compound, symmetry, system, observed, functional, VBM depth below vacuum [eV]
wurtzite CdO, P63mc, "(11-20) surface, 3.6 Å film", -, GGA-PBEsol, 6.09
stishovite (SiO2), -, "(100) facet, 10.5 Å thick", SiO2 (amorphous): ionisation energy 9.4 eV, revPBE, 8.28